First-principles data

r2SCAN and r2SCAN+rVV10 predicts that Sb2S3 in C2/m, #12 has a clamped-ion dielectric permittivity ε(∞) of 9.42, an ε_ion of 29.3, a n of 3.07, a birefringence magnitude of 1.044, a reflectivity below the band gap of 0.259 and an electronic polarizability of 22.5 Å³ per formula unit. In experiments on Sb2S3 (amorphous), the refractive index is 2.943 (at 800 nm, ellipsometry). In experiments on Sb2S3 (phase not stated), the electronic permittivity is 7.2 (single crystal, in the basal plane, 90 K, far-infrared reflectivity). In experiments on Sb2S3 (stibnite, Pnma), the size of the birefringence is 0.22 (single crystal, at 656 nm, difference of two measured principal indices). HSE06 predicts that FeAs4 in C2221, #20 has a clamped-ion dielectric permittivity ε(∞) of 17.8, a n of 4.21, a birefringence magnitude of 0.028, a reflectivity below the band gap of 0.380 and an electronic polarizability of 17.8 Å³ per formula unit. HSE06 predicts that Cu2CaSiS4 in I-42m, #121 has a clamped-ion dielectric permittivity ε(∞) of 5.50, a n of 2.35, a birefringence magnitude of 0.072, a reflectivity below the band gap of 0.162 and an electronic polarizability of 22.4 Å³ per formula unit. HSE06 predicts that Bi2GdO4I in P4/mmm, #123 has a clamped-ion dielectric permittivity ε(∞) of 5.72, a n of 2.39, a birefringence magnitude of 0.186, a reflectivity below the band gap of 0.168 and an electronic polarizability of 21.9 Å³ per formula unit. r2SCAN+U and HSE06 gives VBa3O5 in P4/ncc, #130 (remark: has imaginary modes) a clamped-ion dielectric permittivity ε(∞) of 3.78, a n of 1.94, a birefringence magnitude of 0.027, a reflectivity below the band gap of 0.103, an electronic polarizability of 18.2 Å³ per formula unit and a highest infrared-active longitudinal optical mode frequency of 816 cm-1. HSE06 gives Sr2ScVO6 in Fm-3m a clamped-ion dielectric permittivity ε(∞) of 5.06, a n of 2.25, a birefringence magnitude of 0.000, a reflectivity below the band gap of 0.148 and an electronic polarizability of 16.8 Å³ per formula unit. r2SCAN and r2SCAN+rVV10 gives AgC2N3 in P3121 a clamped-ion dielectric permittivity ε(∞) of 3.84, an ε_ion of 3.90, a n of 1.96, a birefringence magnitude of 0.641, a reflectivity below the band gap of 0.105 and an electronic polarizability of 9.30 Å³ per formula unit. r2SCAN and r2SCAN+rVV10 predicts that Mo2V2O11 in R-3m, #166 (remark: has imaginary modes) has a clamped-ion dielectric permittivity ε(∞) of 7.39, a n of 2.72, a birefringence magnitude of 0.382, a reflectivity below the band gap of 0.214, an electronic polarizability of 33.4 Å³ per formula unit and a highest infrared-active longitudinal optical mode frequency of 1035 cm-1. r²SCAN gives ThB4O8 in C2/c, #15 a clamped-ion dielectric permittivity ε(∞) of 3.58, an ε_ion of 9.43, a n of 1.89, a birefringence magnitude of 0.037, a reflectivity below the band gap of 0.095 and an electronic polarizability of 12.4 Å³ per formula unit. PBEsol+U predicts that RhMgBa3O6 in R-3c, #167 has a clamped-ion dielectric permittivity ε(∞) of 6.00, an ε_ion of 10.2, a n of 2.45, a birefringence magnitude of 0.292, a reflectivity below the band gap of 0.176 and an electronic polarizability of 24.4 Å³ per formula unit. r²SCAN predicts that MgPt(BO3)2 in R-3 has a clamped-ion dielectric permittivity ε(∞) of 4.37, an ε_ion of 3.23, a n of 2.09, a birefringence magnitude of 0.345, a reflectivity below the band gap of 0.125 and an electronic polarizability of 11.7 Å³ per formula unit. HSE06 predicts that HfLa2SrO6 in R3, #146 has a clamped-ion dielectric permittivity ε(∞) of 3.79, a n of 1.95, a birefringence magnitude of 0.054, a reflectivity below the band gap of 0.103 and an electronic polarizability of 18.3 Å³ per formula unit. r²SCAN predicts that AlAs3O9 in Cc has a clamped-ion dielectric permittivity ε(∞) of 2.97, an ε_ion of 3.85, a n of 1.72, a birefringence magnitude of 0.018, a reflectivity below the band gap of 0.071 and an electronic polarizability of 16.0 Å³ per formula unit. r2SCAN+U and HSE06 gives MnF3 in C2/c, #15 a clamped-ion dielectric permittivity ε(∞) of 2.74, an ε_ion of 3.28, a n of 1.65, a birefringence magnitude of 0.072, a reflectivity below the band gap of 0.061 and an electronic polarizability of 4.43 Å³ per formula unit. HSE06 gives ZnMg2Te3 in Cc, #9 a clamped-ion dielectric permittivity ε(∞) of 5.67, a n of 2.38, a birefringence magnitude of 0.008, a reflectivity below the band gap of 0.167 and an electronic polarizability of 27.5 Å³ per formula unit. r²SCAN predicts that δ-Ho2S3 has a clamped-ion dielectric permittivity ε(∞) of 6.06, an ε_ion of 9.36, a n of 2.46, a birefringence magnitude of 0.017, a reflectivity below the band gap of 0.178 and an electronic polarizability of 17.5 Å³ per formula unit. HSE06 predicts that UCa3O6 in P21/c, #14 has a clamped-ion dielectric permittivity ε(∞) of 3.63, a n of 1.91, a birefringence magnitude of 0.033, a reflectivity below the band gap of 0.097 and an electronic polarizability of 15.8 Å³ per formula unit. r2SCAN and r2SCAN+rVV10 gives In3AsSe6 in P-1 a clamped-ion dielectric permittivity ε(∞) of 8.67, an ε_ion of 7.77, a n of 2.95, a birefringence magnitude of 0.280, a reflectivity below the band gap of 0.243 and an electronic polarizability of 46.8 Å³ per formula unit. HSE06 predicts that C8H6O5Zn in C2/c, #15 has a clamped-ion dielectric permittivity ε(∞) of 2.81, a n of 1.68, a birefringence magnitude of 0.311, a reflectivity below the band gap of 0.064 and an electronic polarizability of 17.8 Å³ per formula unit. r²SCAN gives BaZn(SeO3)2 in P21/c a clamped-ion dielectric permittivity ε(∞) of 3.14, an ε_ion of 5.76, a n of 1.77, a birefringence magnitude of 0.058, a reflectivity below the band gap of 0.078 and an electronic polarizability of 16.3 Å³ per formula unit. HSE06 predicts that AgMnSnS4 in Imma has a clamped-ion dielectric permittivity ε(∞) of 9.42, a n of 3.07, a birefringence magnitude of 0.373, a reflectivity below the band gap of 0.259 and an electronic polarizability of 25.8 Å³ per formula unit. r²SCAN gives monoclinic Cu2GeS3 a clamped-ion dielectric permittivity ε(∞) of 11.5, an ε_ion of 2.38, a n of 3.39, a birefringence magnitude of 0.243, a reflectivity below the band gap of 0.297 and an electronic polarizability of 20.4 Å³ per formula unit. HSE06 gives Ta7NdO19 in P-6c2, #188 a clamped-ion dielectric permittivity ε(∞) of 4.69, a n of 2.17, a birefringence magnitude of 0.062, a reflectivity below the band gap of 0.136 and an electronic polarizability of 44.3 Å³ per formula unit. HSE06 predicts that ReTe2 in P-1, #2 has a clamped-ion dielectric permittivity ε(∞) of 13.0, a n of 3.61, a birefringence magnitude of 1.221, a reflectivity below the band gap of 0.321 and an electronic polarizability of 14.9 Å³ per formula unit. HSE06 gives Ti2K3Br9 in P21, #4 a clamped-ion dielectric permittivity ε(∞) of 3.31, a n of 1.82, a birefringence magnitude of 0.046, a reflectivity below the band gap of 0.085 and an electronic polarizability of 44.9 Å³ per formula unit. r2SCAN and r2SCAN+rVV10 predicts that NaCl-type CaTe has a clamped-ion dielectric permittivity ε(∞) of 5.92, an ε_ion of 5.30, a n of 2.43, a birefringence magnitude of 0.000, a reflectivity below the band gap of 0.174 and an electronic polarizability of 9.49 Å³ per formula unit. HSE06 gives IrMgLa2O6 in R-3, #148 a clamped-ion dielectric permittivity ε(∞) of 4.95, a n of 2.22, a birefringence magnitude of 0.046 and a reflectivity below the band gap of 0.144. HSE06 gives In2Sr2O5 in C2/m, #12 a clamped-ion dielectric permittivity ε(∞) of 3.79, a n of 1.95, a birefringence magnitude of 0.030, a reflectivity below the band gap of 0.103 and an electronic polarizability of 15.3 Å³ per formula unit. r2SCAN and r2SCAN+rVV10 gives Bi2RbBr7 in P-1, #2 a clamped-ion dielectric permittivity ε(∞) of 4.31, an ε_ion of 8.40, a n of 2.08, a birefringence magnitude of 0.075, a reflectivity below the band gap of 0.123 and an electronic polarizability of 43.8 Å³ per formula unit. r²SCAN predicts that LaMoO4F in C2/m has a clamped-ion dielectric permittivity ε(∞) of 3.01, an ε_ion of 5.33, a n of 1.74, a birefringence magnitude of 0.061, a reflectivity below the band gap of 0.072 and an electronic polarizability of 12.5 Å³ per formula unit. r2SCAN and HSE06 gives Y3GeO7 in C2221 a clamped-ion dielectric permittivity ε(∞) of 4.59, an ε_ion of 13.3, a n of 2.14, a birefringence magnitude of 0.507, a reflectivity below the band gap of 0.132 and an electronic polarizability of 18.0 Å³ per formula unit. r²SCAN gives tetragonal MgH2 a clamped-ion dielectric permittivity ε(∞) of 3.63, an ε_ion of 5.66, a n of 1.91, a birefringence magnitude of 0.008, a reflectivity below the band gap of 0.097 and an electronic polarizability of 3.36 Å³ per formula unit. In experiments on it, the refractive index is 1.96 (at 589 nm, greatest principal value).